crystal; case; theory; remark; result
amorphous phase of In-Ga-Zn-O with 2:3:1 cation stoichiometry; "Ga atom (with a share of the trapped electrons; neighbours O at 1.93, 1.97, 2.04 and 2.25 Å; nearest metal Ga at 2.38 Å; 4.48 Å from the defect) at interstitial H (charge -1; as a hydroxyl; nearest metals Ga at 2.1 Å, Ga at 2.3 Å, In at 2.4 Å, Zn at 2.7 Å and Zn at 3.2 Å)"; LAK ΔSCF on r2SCAN geometries; "not checked against measurements; a learned potential made the glass; the structure isn't a minimum in HSE06; metals trap two of the electrons, and in HSE06 such forms are almost never as stable as charge +1; without the cell's charged background, about 0.2 eV higher per unit of positive charge"; core-electron binding energy shift ΔCEBE of Ga 2p from the Ga mean in the defect-free film -0.58 eV
am-Ga2O3; metal atom (of those within 4 Å) whose 1s level changes most at an O vacancy (charge +2); r2SCAN ΔSCF; "not checked against measurements; a learned potential made the glass; without the cell's charged background, about 0.2 eV higher per unit of positive charge; some sites aren't minima in HSE06; some sites include a lasting rearrangement of the glass"; "site-averaged Ga 2p CLS (39 Ga sites, site BE minus mean Ga BE in the defect-free film) 0.45 eV; Ga 2p CLS (min. of 39 Ga sites, site BE minus average Ga BE in the defect-free film) -0.83 eV; Eb(Ga 2p, highest of 39 Ga sites) − Eb(Ga 2p, defect-free film mean) 1.25 eV; Ga 2p core-level shift (CLS) averaged over the 24 sites with 4 O as bonded neighbours and referenced to the mean Ga binding energy in the defect-free film 0.56 eV; Ga 2p core-level shift (CLS) averaged over the 14 sites with 5 O as bonded neighbours and referenced to the mean Ga binding energy in the defect-free film 0.35 eV"
CuAu-I ordered InGaAs2; Ta dopant on a Ga site, In and Ga in alternate (001) planes (the real alloy is mostly random), charge +2, atom: Ga with 4 As at 2.46 to 2.56 Å, 4.2 Å from the defect; PBEsol ΔSCF on r2SCAN geometries; "such values missed their lab check, which had only other elements; one k-point can split like atoms by about 0.3 eV; less sure, as charge may have moved towards the hole"; Ga 2p binding energy shift with respect to the pristine bulk 0.41 eV
a-In-Ga-O (cation ratio In:Ga = 1:2); "Ga atom (with a share of the trapped electrons; neighbours O at 1.84, 1.92 and 1.93 Å; nearest metal In at 2.60 Å; 3.58 Å from the defect) at interstitial H (charge -1; as a hydroxyl; nearest metals Ga at 2.4 Å, Ga at 2.5 Å, Ga at 2.6 Å, Ga at 2.6 Å and In at 2.8 Å)"; LAK ΔSCF on r2SCAN geometries; "not checked against measurements; a learned potential made the glass; metals trap two of the electrons, and in HSE06 such forms are almost never as stable as charge +1; includes a lasting rearrangement of the glass; without the cell's charged background, about 0.2 eV higher per unit of positive charge"; core-electron binding energy shift ΔCEBE of Ga 2p from the Ga mean in the defect-free film -0.66 eV
SiO2/Al0.25Ga0.75N structure with polar interfaces; "Ga atom (bonded to 3 N at 1.90 to 1.96 Å and 1 F at 1.99 Å; bonded to the added F; 0.9 Å into the Al0.25Ga0.75N from the interface at the metal face (0001) of Al0.25Ga0.75N) at a Ga dangling bond (backed by three N) with added F (charge 0; 0.2 Å into the Al0.25Ga0.75N from the interface at the metal face (0001) of Al0.25Ga0.75N) in a stack"; HSE06 ΔSCF; "atoms' shifts narrowly missed their lab check; one small model of the interface"; ΔEB(Ga 2p) with respect to the mean EB inside the Al0.25Ga0.75N without the defect 0.69 eV
amorphous In-Ga oxide (In:Ga = 1:5); "Ga atom (neighbours O at 1.85, 1.93, 1.95 and 2.05 Å; H at 1.65 Å; nearest metal Ga at 2.85 Å; 1.65 Å from the defect) at an O vacancy with two H 4.0 and 5.8 Å away (charge +2; as one H on metal and a hydroxyl; the missing O was bonded to 3 Ga; the metals nearest to the vacant site are Ga at 2.1 Å, Ga at 2.2 Å, Ga at 2.6 Å, Ga at 2.8 Å and Ga at 3.0 Å)"; r2SCAN ΔSCF; "not checked against measurements; a learned potential made the glass; includes a lasting rearrangement of the glass; without the cell's charged background, about 0.2 eV higher per unit of positive charge"; core-electron binding energy shift ΔCEBE of Ga 2p from the Ga mean in the defect-free film 0.15 eV
a-Ga-Zn-O (cation ratio Ga:Zn = 2:1); "Ga atom (with a share of the trapped electrons; neighbours O at 1.85, 1.88 and 1.97 Å; nearest metal Ga at 2.65 Å; 1.42 Å from the defect) at an O vacancy (charge 0; the missing O was bonded to 2 Ga and 1 Zn; nearest metals Ga at 1.4 Å, Ga at 1.5 Å, Zn at 2.1 Å, Zn at 3.1 Å and Ga at 3.1 Å)"; LAK ΔSCF on r2SCAN geometries; "not checked against measurements; a learned potential made the glass"; core-electron binding energy shift ΔCEBE of Ga 2p from the Ga mean in the defect-free film -0.37 eV
amorphous Ga-Zn oxide (Ga:Zn = 1:2); "Ga atom (with a share of the trapped electrons; neighbours O at 1.84, 1.88 and 1.92 Å; nearest metal Zn at 2.53 Å; 1.54 Å from the defect) at an O vacancy (charge 0; the missing O was bonded to 2 Ga and 2 Zn; nearest metals Ga at 1.5 Å, Zn at 1.5 Å, Ga at 1.9 Å, Zn at 2.9 Å and Ga at 3.5 Å)"; HSE06 ΔSCF on r2SCAN geometries; "not checked against measurements; a learned potential made the glass"; core-electron binding energy shift ΔCEBE of Ga 2p from the Ga mean in the defect-free film -0.66 eV
amorphous phase of In-Ga-Zn-O with 2:1:2 cation stoichiometry; metal with a share of the trapped electrons at an O vacancy (charge 0); r2SCAN ΔSCF; "not checked against measurements; a learned potential made the glass; some sites may ionize in a larger cell; some sites include a lasting rearrangement of the glass"; "site-averaged Ga 2p CLS (16 Ga sites, site BE minus mean Ga BE in the defect-free film) -0.31 eV; Ga 2p CLS (min. of 16 Ga sites, site BE minus average Ga BE in the defect-free film) -0.92 eV; Eb(Ga 2p, highest of 16 Ga sites) − Eb(Ga 2p, defect-free film mean) 0.14 eV; site-to-site variation (1σ) in the Ga 2p core-level shift across the 16 sites where the atom in question is Ga 0.28 eV; Ga 2p core-level shift (CLS) averaged over the 13 sites with 3 O as bonded neighbours and referenced to the mean Ga binding energy in the defect-free film -0.34 eV"
InP; Ga dopant on a P site, charge +4, atom: Ga with 3 P at 2.70 Å and 6 In at 3.07 to 3.41 Å, part of the defect; r2SCAN ΔSCF; "such values missed their lab check, which had only other elements; one k-point can split like atoms by about 0.3 eV; less sure, as charge may have moved towards the hole"; "Ga 2p BE shift referenced to the gallium-on-phosphorus defect with charge -2 3.76 eV; final-state contribution to the Ga 2p core-level shift relative to Ga on the P site in charge state -2 0.42 eV"
amorphous In-Ga-Zn oxide (In:Ga:Zn = 1:2:1); "Ga atom (neighbours O at 1.87, 1.87, 1.89, 2.01 and 2.16 Å; nearest metal Zn at 2.83 Å; 2.48 Å from the defect) at an O vacancy (charge +2; the missing O was bonded to 2 Ga and 1 Zn; nearest metals Ga at 2.5 Å, Zn at 2.7 Å, Ga at 2.7 Å, Ga at 2.9 Å and Ga at 3.1 Å)"; r2SCAN ΔSCF; "not checked against measurements; a learned potential made the glass; without the cell's charged background, about 0.2 eV higher per unit of positive charge"; core-electron binding energy shift ΔCEBE of Ga 2p from the Ga mean in the defect-free film 0.77 eV
GaN; Rh dopant on a Ga site, charge +2, atom: Ga with 4 N at 1.92 to 2.02 Å, 3.2 Å from the defect; r2SCAN ΔSCF; such values missed their lab check, which had only other elements; "Ga 2p binding energy shift with respect to the pristine bulk 0.83 eV; Ga 2p BE shift due to initial-state effects, relative to the perfect lattice 0.92 eV; screening contribution to the Ga 2p binding-energy shift with respect to the pristine crystal -0.09 eV"
amorphous phase of In-Ga-Zn-O with 2:1:1 cation stoichiometry; "Ga atom (with a share of the trapped electrons; neighbours O at 1.85, 1.89 and 2.00 Å; nearest metal Ga at 2.56 Å; 1.57 Å from the defect) at an O vacancy (charge 0; the missing O was bonded to 1 In, 2 Ga and 1 Zn; nearest metals Ga at 1.6 Å, Ga at 1.6 Å, In at 2.2 Å, Zn at 2.4 Å and In at 3.7 Å)"; LAK ΔSCF on r2SCAN geometries; "not checked against measurements; a learned potential made the glass"; core-electron binding energy shift ΔCEBE of Ga 2p from the Ga mean in the defect-free film 0.06 eV
a-Ga-Zn-O (cation ratio Ga:Zn = 5:1); "Ga atom (neighbours O at 1.91, 1.92, 1.92, 1.94 and 2.07 Å; nearest metal Ga at 2.78 Å), defect-free, quenched sample 6"; r2SCAN ΔSCF; "not checked against measurements; a learned potential made the glass"; core-electron binding energy shift ΔCEBE of Ga 2p from the Ga mean in the defect-free film -0.04 eV
a-In-Ga-O (cation ratio In:Ga = 3:1); "Ga atom (with a share of the trapped electrons; neighbours O at 1.88, 1.88 and 1.93 Å; nearest metal Ga at 2.56 Å; 1.51 Å from the defect) at an O vacancy (charge 0; the missing O was bonded to 2 In and 2 Ga; nearest metals Ga at 1.5 Å, Ga at 1.7 Å, In at 2.5 Å, In at 2.7 Å and In at 3.6 Å)"; LAK ΔSCF on r2SCAN geometries; "not checked against measurements; a learned potential made the glass"; core-electron binding energy shift ΔCEBE of Ga 2p from the Ga mean in the defect-free film -0.17 eV
amorphous phase of In-Ga-Zn-O with 3:2:1 cation stoichiometry; "Ga atom (with a share of the trapped electrons; neighbours O at 1.85, 1.90 and 1.95 Å; nearest metal Ga at 2.44 Å; 1.77 Å from the defect) at an O vacancy (charge 0; the missing O was bonded to 2 In and 2 Ga; nearest metals Ga at 1.7 Å, Ga at 1.8 Å, In at 2.0 Å, In at 2.4 Å and In at 3.5 Å)"; LAK ΔSCF on r2SCAN geometries; "not checked against measurements; a learned potential made the glass; includes a lasting rearrangement of the glass"; core-electron binding energy shift ΔCEBE of Ga 2p from the Ga mean in the defect-free film -0.04 eV